First-principles data

cubic calcium cadmium oxide (Ca₃CdO₄) (space group Pm3̄m) | r2SCAN meta-GGA | shear modulus μ: 76 GPa | Young's modulus E: 189 GPa
gamma-Nb₄N₃ | r2SCAN meta-GGA | shear modulus μ: 157 GPa | Young's modulus E: 401 GPa
tetragonal ZrGeTe (space group P4/nmm) | r2SCAN+D4 | shear modulus μ: 40 GPa | Young's modulus E: 93 GPa
tetragonal intermetallic Cu₃Ag₂ (space group P4/nmm) | r2SCAN meta-GGA | shear modulus μ: 31 GPa | Young's modulus E: 86 GPa